Crystal; Symmetry; Case; Functional; Result
HfP₂Sc₂; Immm, orthorhombic; -; DFT-PBEsol; lowest Γ-point phonon frequency excluding acoustic modes (imaginary reported as negative) 61.02 cm⁻¹
AgCaGe₂Si; I4mm, tetragonal; -; PET-OMat-S (machine-learned potential); lowest Γ-point phonon frequency excluding acoustic modes (imaginary reported as negative) 81.19 cm⁻¹
Al₄As₂InP₃; R3m, rhombohedral; under an applied pressure of 1.5 GPa; DFT-PBEsol; "lowest Γ-point phonon frequency excluding acoustic modes (imaginary reported as negative) 45.67 cm⁻¹; one-third of the trace of the high-frequency dielectric tensor 9.198; long-wavelength index of refraction (isotropic average) 3.033; optical birefringence (extraordinary minus ordinary) 0.020"
C₄MoTi₃; R-3m, rhombohedral; -; DFT-PBEsol; "lowest Γ-point phonon frequency excluding acoustic modes (imaginary reported as negative) 128.4 cm⁻¹; phonon-limited basal-plane resistivity at 300 K 39.42 uOhm cm; c-axis electron-phonon resistivity at 300 K 33.90 uOhm cm; electron-phonon coupling constant λ 0.725; electronic MFP λ_e (T = 300 K) 5.717 nm"
InN₄Sc₂Y; P4/mmm, tetragonal; (001) plane strained biaxially by -1%; MACE-MPA-0 (machine-learned potential); lowest Γ-point phonon frequency excluding acoustic modes (imaginary reported as negative) 49.98 cm⁻¹
BiMnRu₂; Fm-3m, cubic; lattice parameters set to MnRu₂Sb values; SevenNet-0 (machine-learned potential); lowest Γ-point phonon frequency excluding acoustic modes (imaginary reported as negative) 122.0 cm⁻¹
InN; F-43m; -0.8% biaxial strain in the (001) plane; PET-OMat-S+D3(BJ) (machine-learned potential); lowest Γ-point phonon frequency excluding acoustic modes (imaginary reported as negative) 450.6 cm⁻¹
BiF₈MgSb; Cm, monoclinic; -; HSE06+D3(BJ); lowest Γ-point phonon frequency excluding acoustic modes (imaginary reported as negative) 92.57 cm⁻¹
CaPd₂Zr₂; I4/mmm, tetragonal; -; hybrid DFT (HSE06); lowest Γ-point phonon frequency excluding acoustic modes (imaginary reported as negative) 115.9 cm⁻¹
Be4Si3CN8; C2; -1.2% uniaxial strain along [001]; DFT (r2SCAN); "lowest Γ-point phonon frequency excluding acoustic modes (imaginary reported as negative) 201.7 cm⁻¹; one-third of the trace of the high-frequency dielectric tensor 4.293; long-wavelength index of refraction (isotropic average) 2.072"
Ga₂N₆Sc₃Y; P2/m, monoclinic; -; DFT-PBEsol; lowest Γ-point phonon frequency excluding acoustic modes (imaginary reported as negative) -155.1 cm⁻¹
CaH₂; P4₂/mnm, tetragonal; -; DFT-PBEsol; lowest Γ-point phonon frequency excluding acoustic modes (imaginary reported as negative) 64.97 cm⁻¹